formula & space group & theory & result \\
\hline
Mo3 O12 Sc2 & Pbcn & r²SCAN & depth of the self-trapped electron's level 1.67 eV; electron self-trapping energy 0.59 eV; self-trapping energy of an electron on a metal or metalloid 0.59 eV \\
hexagonal perovskite Ba$_5$Nb$_4$O$_{15}$ & - & r²SCAN & depth of the self-trapped electron's level 0.93 eV; electron self-trapping energy 0.30 eV \\
Cs2 S3 & Cmc2$_1$ & r²SCAN & depth of the self-trapped electron's level 1.74 eV; electron self-trapping energy 0.50 eV; self-trapping energy of an electron on a metal or metalloid 0.00 eV \\
Na1 O2 Y1 & C2/c & r²SCAN & depth of the self-trapped electron's level 0.99 eV; electron self-trapping energy 0.24 eV; depth of the level of an electron self-trapped on Y 0.99 eV \\
Mg3 Mo1 O6 & R3 & r²SCAN & depth of the self-trapped electron's level 1.55 eV; electron self-trapping energy 0.61 eV; self-trapping energy of an electron on a metal or metalloid 0.61 eV \\
Ge1 O4 Sr2 & P2$_1$/c & r²SCAN & depth of the self-trapped electron's level 2.63 eV; electron self-trapping energy 0.45 eV \\
Ge1 Hf3 O8 & I$\bar{4}$2m & r²SCAN & depth of the self-trapped electron's level 2.46 eV; electron self-trapping energy 0.90 eV; depth of the level of an electron self-trapped on Hf 0.00 eV \\
lakargiite (CaZrO$_3$) & - & r²SCAN & depth of the self-trapped electron's level 0.74 eV; electron self-trapping energy 0.05 eV; self-trapping energy of an electron on a metal or metalloid 0.05 eV \\
F1 La3 Mo4 O16 & P$\bar{1}$ & r²SCAN & depth of the self-trapped electron's level 2.39 eV; electron self-trapping energy 1.05 eV \\
Hf5 K4 O12 & P$\bar{3}$m1 & r²SCAN & depth of the self-trapped electron's level 1.25 eV; electron self-trapping energy 0.39 eV \\
O9 Ti4 Tl2 & C2/m & r²SCAN & depth of the self-trapped electron's level 1.11 eV; electron self-trapping energy 0.39 eV; depth of the level of an electron self-trapped on Ti 1.11 eV \\
cubic ZrO2 & Fm-3m & r²SCAN & depth of the self-trapped electron's level 0.96 eV; electron self-trapping energy 0.07 eV; self-trapping energy of an electron on a metal or metalloid 0.07 eV \\
O4 Sn1 Ti1 & Cmmm & r²SCAN & depth of the self-trapped electron's level 1.00 eV; electron self-trapping energy 0.20 eV; self-trapping energy of an electron on a metal or metalloid 0.20 eV \\
CaZrV2O8 & I-4m2 & r²SCAN & depth of the self-trapped electron's level 0.95 eV; electron self-trapping energy 0.11 eV \\
O12 Sb4 Zr3 & Ccc2 & r²SCAN & depth of the self-trapped electron's level 2.81 eV; electron self-trapping energy 1.04 eV; self-trapping energy of an electron on a metal or metalloid 1.04 eV \\
fergusonite NdNbO$_4$ & - & r²SCAN & depth of the self-trapped electron's level 1.60 eV; electron self-trapping energy 0.62 eV \\